First-principles data

We ran ωB97M-V/SMD//B3LYP-D4 on the NH₃-assisted Si(OH)₃-N(SiH₃)₂ + H2O reaction (aqueous Si–N cleavage, silicon nitride cluster model) (explicit solvation by 3 further H2O, 1 mol dm⁻³ etchant, by an associative mechanism) (remark: this method missed its lab check; ωB97M-V's Si-N barriers are far below those from measured etch rates) and found that its ΔG‡ component at 25 °C from the electronic energy in vacuum is 8.9 kJ mol⁻¹, its continuum solvation contribution to ΔG‡ at 25 °C is -2.2 kJ mol⁻¹, its zero-point energy contribution to the Gibbs free energy of activation at 25 °C is 8.0 kJ mol⁻¹, its thermal correction to ΔH‡ at 25 °C (ZPE not included) is -4.9 kJ mol⁻¹ and its activation entropy term −TΔS‡ at 25 °C is 65.3 kJ mol⁻¹. When the aqueous oxidation of the Ge-Ge bond of Ge(GeH3)2F-GeH3 (a cluster model of germanium) by HO2⁻ (3 further explicit waters, etchant at 1 mol/L, multistep oxidation) is calculated with ωB97M-V/SMD//B3LYP-D4 (remark: this method missed its lab check; ωB97M-V's barriers for Ge and SiGe are far above those from measured etch rates), the ΔG‡ component at 25 °C from the electronic energy in vacuum is 79.0 kJ mol⁻¹, the continuum solvation contribution to ΔG‡ at 25 °C is 9.8 kJ mol⁻¹, the zero-point energy contribution to the Gibbs free energy of activation at 25 °C is -5.3 kJ mol⁻¹, the thermal correction to ΔH‡ at 25 °C (ZPE not included) is -1.6 kJ mol⁻¹ and the activation entropy term −TΔS‡ at 25 °C is 3.9 kJ mol⁻¹. We ran ωB97M-V/SMD//B3LYP-D4 on the cleavage of the Si–O bond by aqueous OH⁻ in the Si(OSiH₃)(OH)₂-OSiH₃ cluster model of SiO₂ (explicit solvation by 3 further H2O, 1 mol dm⁻³ etchant, by an associative mechanism) (remark: this method missed its lab check) and found that its ΔG‡ component at 25 °C from the electronic energy in vacuum is 36.5 kJ mol⁻¹, its continuum solvation contribution to ΔG‡ at 25 °C is 12.4 kJ mol⁻¹, its zero-point energy contribution to the Gibbs free energy of activation at 25 °C is -1.4 kJ mol⁻¹, its thermal correction to ΔH‡ at 25 °C (ZPE not included) is -3.7 kJ mol⁻¹ and its activation entropy term −TΔS‡ at 25 °C is 9.9 kJ mol⁻¹. We ran ωB97M-V/SMD//B3LYP-D4 on the wet-etch step in which HF and H₃O⁺ in water jointly break the Si-N bond of the SiCN cluster model Si(NH₂)₃-NHCH₃ (3 additional explicit water molecules, 1 M preassociated etchant, associative pathway) (remark: this method missed its lab check; probably overstates the barrier, as another protonated group would leave first; ωB97M-V's Si-N barriers are far below those from measured etch rates) and found that its ΔG‡ component at 25 °C from the electronic energy in vacuum is 47.0 kJ mol⁻¹, its continuum solvation contribution to ΔG‡ at 25 °C is 3.6 kJ mol⁻¹, its zero-point energy contribution to the Gibbs free energy of activation at 25 °C is -7.9 kJ mol⁻¹, its thermal correction to ΔH‡ at 25 °C (ZPE not included) is 1.4 kJ mol⁻¹ and its activation entropy term −TΔS‡ at 25 °C is -3.8 kJ mol⁻¹. When the aqueous oxidation of the Si-Si bond of SiH-Si at a corner of a ten-atom cage cut from silicon and capped with H, as on a (111) face (a cluster model of silicon) by peracetic acid (concerted oxidation with 3 additional explicit waters, etchant concentration 1 mol L⁻¹) is calculated with ωB97M-V/SMD//B3LYP-D4 (remark: this method missed its lab check), the ΔG‡ component at 25 °C from the electronic energy in vacuum is 132.0 kJ mol⁻¹, the continuum solvation contribution to ΔG‡ at 25 °C is -61.8 kJ mol⁻¹, the zero-point energy contribution to the Gibbs free energy of activation at 25 °C is -1.2 kJ mol⁻¹, the thermal correction to ΔH‡ at 25 °C (ZPE not included) is 3.0 kJ mol⁻¹ and the activation entropy term −TΔS‡ at 25 °C is 49.5 kJ mol⁻¹. When the aqueous oxidation of the Si-H bond of SiH(SiH3)2-H (a cluster model of silicon) by H2O2 (3 further explicit waters, etchant at 1 mol/L, multistep oxidation) is calculated with ωB97M-V/SMD//B3LYP-D4 (remark: this method missed its lab check), the ΔG‡ component at 25 °C from the electronic energy in vacuum is 77.5 kJ mol⁻¹, the continuum solvation contribution to ΔG‡ at 25 °C is 24.5 kJ mol⁻¹, the zero-point energy contribution to the Gibbs free energy of activation at 25 °C is -4.1 kJ mol⁻¹, the thermal correction to ΔH‡ at 25 °C (ZPE not included) is 1.2 kJ mol⁻¹ and the activation entropy term −TΔS‡ at 25 °C is 46.6 kJ mol⁻¹. We ran ωB97M-V/SMD//B3LYP-D4 on the aqueous cleavage of the B-N bond of B(NH2)(OH)-NHB(NH2)2 (a cluster model of boron nitride) by F⁻ (3 further explicit waters, etchant at 1 mol/L, associative path) (remark: this method missed its lab check) and found that its ΔG‡ component at 25 °C from the electronic energy in vacuum is -17.4 kJ mol⁻¹, its continuum solvation contribution to ΔG‡ at 25 °C is 50.2 kJ mol⁻¹, its zero-point energy contribution to the Gibbs free energy of activation at 25 °C is 3.7 kJ mol⁻¹, its thermal correction to ΔH‡ at 25 °C (ZPE not included) is -3.1 kJ mol⁻¹ and its activation entropy term −TΔS‡ at 25 °C is 60.3 kJ mol⁻¹. When the aqueous cleavage of the Si-C bond of Si(OH)3-CH2OH (a cluster model of a low-k film, as made or after a plasma) by HF (explicit solvation by 3 further H2O, 1 mol dm⁻³ etchant, by an associative mechanism) is calculated with ωB97M-V/SMD//B3LYP-D4 (remark: this method missed its lab check), the ΔG‡ component at 25 °C from the electronic energy in vacuum is 82.9 kJ mol⁻¹, the continuum solvation contribution to ΔG‡ at 25 °C is 11.5 kJ mol⁻¹, the zero-point energy contribution to the Gibbs free energy of activation at 25 °C is 5.1 kJ mol⁻¹, the thermal correction to ΔH‡ at 25 °C (ZPE not included) is -3.2 kJ mol⁻¹ and the activation entropy term −TΔS‡ at 25 °C is 56.4 kJ mol⁻¹. When the aqueous cleavage of the Ge-Ge bond of Ge(SiH3)2(OH)-GeH3 (a cluster model of SiGe) by OH⁻ (3 further explicit waters, etchant at 1 mol/L, associative path) is calculated with ωB97M-V/SMD//B3LYP-D4 (remark: this method missed its lab check; ωB97M-V's barriers for Ge and SiGe are far above those from measured etch rates), the ΔG‡ component at 25 °C from the electronic energy in vacuum is -63.7 kJ mol⁻¹, the continuum solvation contribution to ΔG‡ at 25 °C is 90.5 kJ mol⁻¹, the zero-point energy contribution to the Gibbs free energy of activation at 25 °C is 9.8 kJ mol⁻¹, the thermal correction to ΔH‡ at 25 °C (ZPE not included) is -0.7 kJ mol⁻¹ and the activation entropy term −TΔS‡ at 25 °C is 55.9 kJ mol⁻¹. When the aqueous oxidation of the Si-Si bond of SiH-Si under the dimer of a nine-atom cage cut from Si(100) and capped with H (a cluster model of silicon) by H2O2 (3 further explicit waters, etchant at 1 mol/L, multistep oxidation) is calculated with ωB97M-V/SMD//B3LYP-D4 (remark: this method missed its lab check), the ΔG‡ component at 25 °C from the electronic energy in vacuum is 70.1 kJ mol⁻¹, the continuum solvation contribution to ΔG‡ at 25 °C is 12.3 kJ mol⁻¹, the zero-point energy contribution to the Gibbs free energy of activation at 25 °C is -3.7 kJ mol⁻¹, the thermal correction to ΔH‡ at 25 °C (ZPE not included) is -1.3 kJ mol⁻¹ and the activation entropy term −TΔS‡ at 25 °C is 54.9 kJ mol⁻¹. When the aqueous cleavage of the Si-O bond of Si(OSi(OH)3)2F-OSi(OH)3 (a cluster model of SiO2) by HF with H3O⁺ (3 further explicit waters, etchant at 1 mol/L, its parts already together, associative path) is calculated with ωB97M-V/SMD//B3LYP-D4 (remark: this method missed its lab check), the ΔG‡ component at 25 °C from the electronic energy in vacuum is -51.1 kJ mol⁻¹, the continuum solvation contribution to ΔG‡ at 25 °C is 35.6 kJ mol⁻¹, the zero-point energy contribution to the Gibbs free energy of activation at 25 °C is 18.4 kJ mol⁻¹, the thermal correction to ΔH‡ at 25 °C (ZPE not included) is -5.0 kJ mol⁻¹ and the activation entropy term −TΔS‡ at 25 °C is 69.9 kJ mol⁻¹. We ran ωB97M-V/SMD//B3LYP-D4 on Si-N bond breaking in silicon nitride (modeled by the cluster Si(NH₂)₂F-NHSiH₃) by an aqueous etchant of HF plus H₃PO₄ (3 additional explicit water molecules, 1 M preassociated etchant, associative pathway) (remark: this method missed its lab check; probably overstates the barrier, as another protonated group would leave first; ωB97M-V's Si-N barriers are far below those from measured etch rates) and found that its ΔG‡ component at 25 °C from the electronic energy in vacuum is 20.3 kJ mol⁻¹, its continuum solvation contribution to ΔG‡ at 25 °C is 32.0 kJ mol⁻¹, its zero-point energy contribution to the Gibbs free energy of activation at 25 °C is -9.9 kJ mol⁻¹, its thermal correction to ΔH‡ at 25 °C (ZPE not included) is 2.3 kJ mol⁻¹ and its activation entropy term −TΔS‡ at 25 °C is -6.6 kJ mol⁻¹. When the rupture of the B–O linkage in [B(OH)₂F-OSiH₃]⁻, a molecular cluster model of borosilicate glass, on reaction with OH⁻ under aqueous conditions (extra explicit H2O: 3, etchant: 1 mol/L, mechanism: dissociative) is calculated with ωB97M-V/SMD//B3LYP-D4 (remark: this method missed its lab check; continuum solvation is poor at so high a charge), the ΔG‡ component at 25 °C from the electronic energy in vacuum is 216.3 kJ mol⁻¹, the continuum solvation contribution to ΔG‡ at 25 °C is -204.5 kJ mol⁻¹, the zero-point energy contribution to the Gibbs free energy of activation at 25 °C is 11.5 kJ mol⁻¹, the thermal correction to ΔH‡ at 25 °C (ZPE not included) is -5.1 kJ mol⁻¹ and the activation entropy term −TΔS‡ at 25 °C is 61.6 kJ mol⁻¹. We ran ωB97M-V/SMD//B3LYP-D4 on the aqueous cleavage of the Si-H bond of SiH(SiH3)2-H (a cluster model of silicon) by NH3 (3 further explicit waters, etchant at 1 mol/L, direct path with no adduct) (remark: this method missed its lab check; rough, as its top isn't a saddle) and found that its ΔG‡ component at 25 °C from the electronic energy in vacuum is 123.3 kJ mol⁻¹, its continuum solvation contribution to ΔG‡ at 25 °C is -17.1 kJ mol⁻¹, its zero-point energy contribution to the Gibbs free energy of activation at 25 °C is 0.8 kJ mol⁻¹, its thermal correction to ΔH‡ at 25 °C (ZPE not included) is -4.3 kJ mol⁻¹ and its activation entropy term −TΔS‡ at 25 °C is 60.6 kJ mol⁻¹. We ran ωB97M-V/SMD//B3LYP-D4 on the aqueous Ge(OH)₃-OGe(OH)₃ + HBr reaction (Ge–O cleavage, GeO₂ cluster model) (3 additional explicit water molecules, 1 M preassociated etchant, associative pathway) (remark: this method missed its lab check) and found that its ΔG‡ component at 25 °C from the electronic energy in vacuum is -130.7 kJ mol⁻¹, its continuum solvation contribution to ΔG‡ at 25 °C is 94.2 kJ mol⁻¹, its zero-point energy contribution to the Gibbs free energy of activation at 25 °C is 12.2 kJ mol⁻¹, its thermal correction to ΔH‡ at 25 °C (ZPE not included) is -1.3 kJ mol⁻¹ and its activation entropy term −TΔS‡ at 25 °C is 61.2 kJ mol⁻¹. We ran ωB97M-V/SMD//B3LYP-D4 on the aqueous cleavage of the Mo-O bond of MoO2(OH)-OMoO2OH (a cluster model of MoO3) by HCl (3 further explicit waters, etchant at 1 mol/L, its parts already together, a path on which the metal first binds the new group) (remark: this method missed its lab check; the metal has fewer neighbors than in many solids, so may react far more easily than its film; the metal may hold too few waters; ωB97M-V's barriers on metals are below measured ones; forms with a further bridge, which can be much lower, were left out) and found that its ΔG‡ component at 25 °C from the electronic energy in vacuum is 111.2 kJ mol⁻¹, its continuum solvation contribution to ΔG‡ at 25 °C is -24.7 kJ mol⁻¹, its zero-point energy contribution to the Gibbs free energy of activation at 25 °C is -1.1 kJ mol⁻¹, its thermal correction to ΔH‡ at 25 °C (ZPE not included) is -3.7 kJ mol⁻¹ and its activation entropy term −TΔS‡ at 25 °C is 7.0 kJ mol⁻¹. We ran ωB97M-V/SMD//B3LYP-D4 on Ga(OH)₂(H₂O)–PH₂ + H₃O⁺(aq) (Ga–P acid hydrolysis, GaP cluster model) (1 M etchant, +3 explicit H2O, hydrolytic cleavage) (remark: this method missed its lab check; the metal has fewer neighbors than in many solids, so may react far more easily than its film; the metal may hold too few waters; ωB97M-V's barriers on metals are below measured ones) and found that its ΔG‡ component at 25 °C from the electronic energy in vacuum is 111.2 kJ mol⁻¹, its continuum solvation contribution to ΔG‡ at 25 °C is -30.6 kJ mol⁻¹, its zero-point energy contribution to the Gibbs free energy of activation at 25 °C is -13.7 kJ mol⁻¹, its thermal correction to ΔH‡ at 25 °C (ZPE not included) is -0.9 kJ mol⁻¹ and its activation entropy term −TΔS‡ at 25 °C is 1.6 kJ mol⁻¹. We ran ωB97M-V/SMD//B3LYP-D4 on the aqueous cleavage of the Ti-N bond of Ti(NH2)3-NHTi(NH2)3 (a cluster model of a nitrogen-rich nitride of Ti) by HF2⁻ (microsolvated by 3 extra waters, 1 mol/L etchant, metal binds the entering ligand first) (remark: this method missed its lab check; the metal has fewer neighbors than in many solids, so may react far more easily than its film; the metal may hold too few waters; ωB97M-V's barriers on metals are below measured ones; forms with a further bridge, which can be much lower, were left out) and found that its ΔG‡ component at 25 °C from the electronic energy in vacuum is -39.2 kJ mol⁻¹, its continuum solvation contribution to ΔG‡ at 25 °C is 95.6 kJ mol⁻¹, its zero-point energy contribution to the Gibbs free energy of activation at 25 °C is -11.9 kJ mol⁻¹, its thermal correction to ΔH‡ at 25 °C (ZPE not included) is -0.4 kJ mol⁻¹ and its activation entropy term −TΔS‡ at 25 °C is 1.4 kJ mol⁻¹. When water-induced Sc–O bond scission in aqueous Sc(OH)F(H₂O)-OSc(OH)₂(H₂O) (a molecular model of Sc₂O₃) (pure-water hydrolysis, 3 explicit water molecules added) is calculated with ωB97M-V/SMD//B3LYP-D4 (remark: this method missed its lab check; the metal has fewer neighbors than in many solids, so may react far more easily than its film; the metal may hold too few waters; ωB97M-V's barriers on metals are below measured ones; forms with a further bridge, which can be much lower, were left out), the ΔG‡ component at 25 °C from the electronic energy in vacuum is 57.3 kJ mol⁻¹, the continuum solvation contribution to ΔG‡ at 25 °C is -5.7 kJ mol⁻¹, the zero-point energy contribution to the Gibbs free energy of activation at 25 °C is -4.8 kJ mol⁻¹, the thermal correction to ΔH‡ at 25 °C (ZPE not included) is -1.9 kJ mol⁻¹ and the activation entropy term −TΔS‡ at 25 °C is 2.7 kJ mol⁻¹. We ran ωB97M-V/SMD//B3LYP-D4 on acid hydrolysis of the Si–N bond of SiF₂-NH in the SiF₂NH(SiH₂NH)₂ ring (silicon nitride cluster model) with H₃O⁺ in aqueous solution (explicit solvation by 3 further H2O, 1 mol dm⁻³ etchant, by an associative mechanism) (remark: this method missed its lab check; ωB97M-V's Si-N barriers are far below those from measured etch rates) and found that its ΔG‡ component at 25 °C from the electronic energy in vacuum is -29.7 kJ mol⁻¹, its continuum solvation contribution to ΔG‡ at 25 °C is 11.2 kJ mol⁻¹, its zero-point energy contribution to the Gibbs free energy of activation at 25 °C is 13.5 kJ mol⁻¹, its thermal correction to ΔH‡ at 25 °C (ZPE not included) is -7.7 kJ mol⁻¹ and its activation entropy term −TΔS‡ at 25 °C is 71.1 kJ mol⁻¹. We ran ωB97M-V/SMD//B3LYP-D4 on the aqueous cleavage of the Si-O bond of Si-OH at a corner of the cube Si8O12, whose other corners bear H (a cluster model of SiO2) by HF (explicit solvation by 3 further H2O, 1 mol dm⁻³ etchant, by an associative mechanism) (remark: this method missed its lab check) and found that its ΔG‡ component at 25 °C from the electronic energy in vacuum is -13.0 kJ mol⁻¹, its continuum solvation contribution to ΔG‡ at 25 °C is -5.4 kJ mol⁻¹, its zero-point energy contribution to the Gibbs free energy of activation at 25 °C is 11.2 kJ mol⁻¹, its thermal correction to ΔH‡ at 25 °C (ZPE not included) is 2.3 kJ mol⁻¹ and its activation entropy term −TΔS‡ at 25 °C is 49.9 kJ mol⁻¹.